Calculated properties

According to RPBE, diffusion of the pair of substitutional Al and a vacancy on Ta sites along the Σ7 (21-30) twin boundary in WC-type TaN (remark: not checked against measurements; not relaxed in its magnetic state) has a segregation energy relative to the same defect in bulk TaN (negative = favourable) of -1.09 eV.
At the optB88-vdW//rev-vdW-DF2 level, SiH3SiH2SiH2 adsorbed on Si-terminated CoSi2(111) precovered with 1.8 PF3 per nm² (1.12 nm² cell) (remark: the same calculation in rev-vdW-DF2 missed its lab check on clean surfaces; a pose with a barely broken bond is lower; an adsorbed state may be short-lived) shows a change in adsorption energy relative to the clean surface (positive = weaker binding) of 0.06 eV.
At the PBEsol on HSE06 geometries level, B on Al's site next to Be on Al's site in wurtzite AlN (P63mc) (charge 0, spin 1/2, about C1 symmetry, nucleus: Be with 3 N at 1.70 to 1.71 Å, part of the defect, 2.74 Å from the atom with the most spin) shows a ⁹Be isotropic hyperfine interaction constant a of -0.27 MHz, an axial hyperfine constant (A∥ − a_iso)/2 of the ⁹Be nucleus of -0.42 MHz, a C_Q(⁹Be) of 2.02 MHz and a net unpaired spin inside the atomic Voronoi polyhedron of 0.008 electrons.
According to PBEsol ΔSCF on r2SCAN+rVV10 geometries, a C atom (bonded to H, O and 2 C) of intact adsorbed AlMe2(OiPr) on bare Ge(100) in the p(2×2) buckled-dimer reconstruction (surface coverage 0.78 nm⁻²) (remark: not checked against measurements) has a ΔE_B(C 1s) relative to C bound to H, O and 2 C in the free Me2Al(OiPr) molecule of -0.74 eV.
At the DFT (r2SCAN) level, the complex formed by Si substituting for Al and Ca substituting for La in rhombohedral LaAlO3 (R-3c) (charge state 0) shows a Bader charge on a single O atom at 1.5 Å from the defect centre of -1.58 e, a Bader charge on a single O atom at 1.6 Å from the defect centre of -1.57 e, a Bader charge on a single O atom at 1.8 Å from the defect centre of -1.57 e, an O Bader charge (mean of 2 atoms, 3.0 Å from defect centre) of -1.57 e, an O Bader charge (mean of 3 atoms, 3.1 Å from defect centre) of -1.57 e and an O Bader charge (mean of 3 atoms, 3.2 Å from defect centre) of -1.57 e.
At the hybrid DFT (HSE06) level, Pd at a substitutional site in cubic C (Fd-3m) (charge -2, spin 1, about C3v symmetry, nucleus: C with 4 C at 1.52 to 1.55 Å, 3.93 Å from the atom with the most spin, mean of 6 alike) shows a ¹³C hyperfine tensor eigenvalue with the smallest absolute value of 18.6 MHz, an A(¹³C) principal value (second largest in magnitude) of 18.6 MHz, a largest-magnitude principal value of the ¹³C hyperfine tensor of 23.2 MHz and a core-polarization correction to the ¹³C Fermi-contact hyperfine coupling of -1.16 MHz.
According to PBEsol with a finer k-mesh on r2SCAN+rVV10 geometries, a wurtzite AlN(0001) film sandwiched between two Pt(111) electrodes under short-circuit boundary conditions (8 cation planes thick, fcc Pt strained to fit the film, abrupt single-domain model, with 2/3 N added for each outermost cation at its top interface) (remark: not checked against measurements; an electrode reconstructed) has an energy asymmetry between the polar states, E(P_up) − E(P_down) of -0.92 J/m².
According to RPBE ΔSCF on r2SCAN+rVV10 geometries, a C atom (in CH3; bonded to 3 H, and to Al of the surface) of the adsorbed product of the step AlMe2(OiPr) → AlMe(OiPr)* + Me* on bare Al(111) (coverage 0.91 per nm²) (remark: not checked against measurements; the product may have lower forms) has a C 1s core-level shift vs. C bonded to 3 H and Al in gaseous AlMe2(OiPr) (adsorbate-free surface work function added) of -2.38 eV.
According to PBEsol ΔSCF on HSE06 geometries, an O atom (bonded to 3 Hf at 1.95 to 2.78 Å; 2.6 Å from the defect's centre; 7.2 Å into the amorphous HfO2 from the interface) at an O vacancy (charge +2; 5.3 Å into the amorphous HfO2 from the interface) in a stack of HfO2 on (001)-oriented Si (remark: atoms' shifts narrowly missed their lab check; one small model of the interface; includes a wider rearrangement of the stack; atoms move off their sites; the defect has rebonded away from its first site; not converged with the cell's size) has an E_B − ⟨E_B⟩ for O 1s (average taken inside the amorphous HfO2 without the defect) of 0.00 eV and an O 1s core-level shift in the initial-state approximation, relative to the average for atoms inside the amorphous HfO2 in the absence of the defect of 0.07 eV.
According to ωB97X-D3(BJ), the gas-phase ligand exchange WH2F4 + SiH4 → WH3F3 + SiH3F has a r(W–F) of the reacting bond in the first reactant of 1.86 Å, a W-F Mayer BO (reacting bond, reactant 1) of 1.04, a Hirshfeld stockholder charge of the first reactant's tungsten atom of 0.83 e, a Si–H interatomic distance for the bond undergoing reaction in the second reactant of 1.48 Å, a MBO of the reacting Si–H bond in reactant 2 of 0.96 and a Hirshfeld charge of the silicon atom in the second reactant of 0.29 e.
At the DFT (PBEsol) level, an α-In2Se3-type monolayer of AlInSe2Te with Se-Al-Te-In-Se stacking from the bottom (centred-middle-anion AbCaB stacking, both metals sixfold, relaxed cell, referenced to the polar form with its fourfold metal below) (remark: not checked against measurements; rough, as the gap is nearly or fully closed; the gap closes away from the polar form, so it's sensitive to the k-mesh; the polar form is unstable) shows a ΔE_tot w.r.t. the polar polymorph of -177.56 meV per 5-atom cell.
At the RPBE on r2SCAN geometries level, Au diffusing interstitially in hexagonal MoC (P-6m2) (remark: not checked against measurements) shows a barrier to migration parallel to the (001) plane of 2.33 eV, an upper limit on the migration energy for diffusion in all three dimensions of 3.45 eV, a dissolution energy of Au at the rate-limiting saddle point (reference: bulk gold) of 13.39 eV, an energy cost of the true interstitial over the most stable form, where it replaces a host atom on its site of 1.81 eV and an activation energy for migration as a true interstitial, with no stop on a host atom's site of 3.97 eV.
According to r2SCAN on r2SCAN+rVV10 geometries, a C atom (in C5HF6O2; bonded to O and 2 C, and to N of the surface) of reacted hexafluoroacetylacetone (enol) (split into C5HF6O2 (on Ga and N) and H (on N)) on clean GaN(10-10) slab (surface coverage 1.01 nm⁻²) (remark: other products may be lower) has an initial-state Bader charge of C (no core hole) of 0.96 e, a net Bader charge of the core-ionized carbon atom, core-hole charge included of -0.13 e and a Bader electrons gained by the adsorbate upon core-hole creation (overestimates the charge transfer) of 0.62.
At the PBEsol on HSE06 geometries level, a vacancy of Ge next to interstitial H in α-quartz GeO2 (P3121) (charge 0, spin 1/2, about C1 symmetry, nucleus: H with 1 O at 0.97 Å, part of the defect, 2.2 Å from the atom with the most spin) shows an isotropic hyperfine constant a of the ¹H nucleus of 0.03 MHz, a ¹H anisotropic hyperfine constant b (A∥ = a + 2b) of 4.80 MHz and a net unpaired spin inside the atomic Voronoi polyhedron of -0.001 electrons.
At the DD-PBE0 on HSE06 geometries level, Rh substituting for Ga in monoclinic InGaZnO4 (P2/m) (Ga/Zn row ordering, q = -1, S = 1/2, near-Cs symmetry) shows a net unpaired spin on all gallium atoms combined of 0.00 electrons, a net unpaired spin on all indium atoms combined of 0.00 electrons, a net unpaired spin on all oxygen atoms combined of 0.16 electrons, a net unpaired spin on all rhodium atoms combined of 0.81 electrons and a net unpaired spin on all zinc atoms combined of 0.03 electrons.
According to DFT (r2SCAN), an O vacancy with added 2 H near the interface of amorphous Al2O3 on ZnO(11-20) (0.5 Å into the ZnO from interface 1) (remark: one site in one model; not checked against measurements) has an energy of reaction for passivation, with the atomic chemical potential fixed by H2 molecules and E_F at the centre of the ZnO band gap (negative if energy is released) of -2.06 eV.